According to DFT-LDA, wurtzite ZnO with a Mg cation site fraction of 25% and every dopant column along c fully occupied (stress-free, Zn36Mg12O48 cell, lowest unconstrained path found for polarization reversal in 48 formula units) (remark: not checked against measurements) has a switching barrier of 61.6 meV per formula unit.
At the HSE06 on r2SCAN+rVV10 geometries level, Pca2₁ ZrO2 with Lu on 3.12% and Nb on 3.12% of the cation sites (stress-free, one quasi-random Zr30LuNbO64 cell, uniform polarization reversal through the tetragonal structure) (remark: not checked against measurements) shows a switching barrier of 37.1 meV per formula unit.
At the r2SCAN meta-GGA level, polar orthorhombic HfO2 (space group 29) with a cation-site Ti fraction of 9.38% (stress-free, one quasi-random Hf29Ti3O64 cell, uniform polarization reversal with the polar and spacer layers swapping roles) (remark: not checked against measurements) shows a switching barrier of 33.1 meV per formula unit, an energy of the reversed state relative to the start, with the dopants left in place of 0.1 meV per formula unit and a spontaneous polarization (half the charge switched along c) of 48.2 μC/cm².
At the DFT (PBEsol) level, Sc-substituted wurtzite GaN (16.7% cation-site substitution) ((0001) film at -2% biaxial strain, one quasi-random Ga40Sc8N48 cell, uniform polarization reversal through the layered hexagonal structure) (remark: not checked against measurements) shows a switching barrier of 537.3 meV per formula unit and an energy of the reversed state relative to the start, with the dopants left in place of 0.5 meV per formula unit.
According to r2SCAN meta-GGA, Hf0.5Zr0.5O2, polar orthorhombic phase (Pca21) ((111) film at -1% biaxial strain, one quasi-random Hf16Zr16O64 cell, uniform polarization reversal through the tetragonal structure) (remark: not checked against measurements) has a switching barrier of 60.7 meV per formula unit and a spontaneous polarization (half the charge switched along c) of 54.2 μC/cm².
At the DFT-LDA level, polar orthorhombic (Pca21) ZrO2 with Al on 6.25% of the cation sites and compensating vacancies on 1.56% of the O sites (stress-free, one quasi-random Zr30Al2O63 cell, lowest unconstrained path found for polarization reversal in 32 formula units) (remark: not checked against measurements) shows a switching barrier of 26.4 meV per formula unit.
According to DFT (PBEsol), polar orthorhombic (Pca21) HfO2 with Sc on 3.12% of the cation sites and Nb on 3.12% of the cation sites (stress-free, one quasi-random Hf30ScNbO64 cell, uniform polarization reversal with oxygen crossing the cation planes, through Pbcm) (remark: not checked against measurements) has a switching barrier of 166.4 meV per formula unit, an energy of the reversed state relative to the start, with the dopants left in place of 0.0 meV per formula unit and a spontaneous polarization (half the charge switched along c) of 67.8 μC/cm².
According to r2SCAN+rVV10, polar orthorhombic (Pca21) Hf0.5Zr0.5O2 with La on 6.25% of the cation sites and Ta on 6.25% of the cation sites (stress-free, one quasi-random Hf14Zr14La2Ta2O64 cell, uniform polarization reversal with the polar and spacer layers swapping roles) (remark: not checked against measurements; another path to the same state is lower) has a switching barrier of 71.6 meV per formula unit.